{"formula": "the gas-phase dissociation Hf(iPr)(NMe2)3⁻ → Hf(NMe2)3 + iPr⁻", "xc": "ωB97M-V//ωB97X-D3(BJ)", "remark": "not checked against measurements; the ion is at best metastable", "dissociation energy at 0 K [eV]": 2.72}
{"formula": "the gas-phase dissociation Sc(vinyl)3⁺ (rearranged) → Sc(vinyl)2⁺ + C2H3", "xc": "ωB97M-V//ωB97X-D3(BJ)", "remark": "not checked against measurements", "dissociation energy at 0 K [eV]": 3.75}
{"formula": "gas-phase dissociation LaCl2(NEt2)⁻ → LaCl2 + NEt2⁻", "xc": "ωB97M-V//ωB97X-D3(BJ)", "remark": "not checked against measurements", "dissociation energy at 0 K [eV]": 3.99}
{"formula": "gas-phase dissociation SeMe(NiPr2)⁺ → Se(NiPr2)⁺ + CH3", "xc": "ωB97M-V//ωB97X-D3(BJ)", "remark": "not checked against measurements; the ion is at best metastable", "dissociation energy at 0 K [eV]": 2.47}
{"formula": "gas-phase dissociation SbMe2(NiPr2)⁺ → SbMe(NiPr2) + CH3⁺", "xc": "ωB97M-V//ωB97X-D3(BJ)", "remark": "not checked against measurements; the ion is at best metastable", "dissociation energy at 0 K [eV]": 5.21}
{"formula": "gas-phase dissociation As(OH)(OiPr)2⁻ (in loosely held pieces) → As(OiPr)2 + OH⁻", "xc": "ωB97M-V//ωB97X-D3(BJ)", "remark": "not checked against measurements", "dissociation energy at 0 K [eV]": 2.53}
{"formula": "the gas-phase dissociation Zr(OMe)4(PH3)⁺ (in loosely held pieces) → Zr(OMe)3(PH3)⁺ + OCH3", "xc": "ωB97M-V//ωB97X-D3(BJ)", "remark": "not checked against measurements", "dissociation energy at 0 K [eV]": 1.75}
{"formula": "gas-phase dissociation TiCl3(dmae)⁻ → TiCl3⁻ + dmae", "case": "dmae: 2-dimethylaminoethoxo", "xc": "ωB97M-V//ωB97X-D3(BJ)", "remark": "not checked against measurements", "dissociation energy at 0 K [eV]": 4.42}
{"formula": "gas-phase dissociation Mg(SiMe3)Cl⁻ → MgCl + SiMe3⁻", "xc": "ωB97M-V//ωB97X-D3(BJ)", "remark": "not checked against measurements", "dissociation energy at 0 K [eV]": 2.14}
{"formula": "the gas-phase dissociation Pd(OH)(dmap)⁻ → Pd(OH)⁻ + dmap", "case": "dmap: 1-dimethylamino-2-propoxo", "xc": "ωB97M-V//ωB97X-D3(BJ)", "remark": "not checked against measurements", "dissociation energy at 0 K [eV]": 3.35}
{"formula": "gas-phase dissociation CoFCl(tmeda)⁺ → CoF(tmeda) + Cl⁺", "case": "tmeda: tetramethylethylenediamine", "xc": "ωB97M-V//ωB97X-D3(BJ)", "remark": "not checked against measurements", "dissociation energy at 0 K [eV]": 9.84}
{"formula": "gas-phase dissociation V(O)Et3⁺ (rearranged) → V(O)Et2⁺ + C2H5", "xc": "ωB97M-V//ωB97X-D3(BJ)", "remark": "not checked against measurements", "dissociation energy at 0 K [eV]": 2.82}
{"formula": "gas-phase dissociation Cu(acac)(C2Me2)⁺ → Cu(acac)⁺ + MeC≡CMe", "case": "C2Me2: 2-butyne, acac: acetylacetonato", "xc": "ωB97M-V//ωB97X-D3(BJ)", "remark": "not checked against measurements; the double hybrid and the other functionals disagree", "dissociation energy at 0 K [eV]": 2.06}
{"formula": "the gas-phase dissociation Pt(OH)(dmap)⁻ → Pt(dmap)⁻ (rearranged) + OH", "case": "dmap: 1-dimethylamino-2-propoxo", "xc": "ωB97M-V//ωB97X-D3(BJ)", "remark": "not checked against measurements", "dissociation energy at 0 K [eV]": 3.87}
{"formula": "gas-phase dissociation MgCp(NEt2)⁻ → Mg(NEt2)⁻ + Cp", "xc": "ωB97M-V//ωB97X-D3(BJ)", "remark": "not checked against measurements; the ion is at best metastable", "dissociation energy at 0 K [eV]": 2.37}
{"formula": "gas-phase dissociation La(NH2)(NEtMe)2⁻ → La(NEtMe)2⁻ + NH2", "xc": "ωB97M-V//ωB97X-D3(BJ)", "remark": "not checked against measurements", "dissociation energy at 0 K [eV]": 3.72}